Calculated properties

When a Si vacancy near the interface of nitridated SiO2 with the polar faces of 4H-SiC (6.4 Å into the 4H-SiC from interface 2, the C face, (000-1), of 4H-SiC against nitrided SiO2, at a site bonded to 4 C) is calculated with HSE06 hybrid DFT (remark: one site in one model; this method missed its lab check), the Franck–Condon level for -2 → -3 above the valence band top of 4H-SiC is 3.06 eV, the energy gained by relaxing the defect in charge state -3 from the geometry of charge state -2 is 0.35 eV, the Franck–Condon level for -3 → -2 above the valence band top of 4H-SiC is 2.37 eV, the energy gained by relaxing the defect in charge state -2 from the geometry of charge state -3 is 0.34 eV and the mass-weighted atomic displacement on charge capture or emission, ΔQ (-2/-3) is 0.9 amu^½ Å.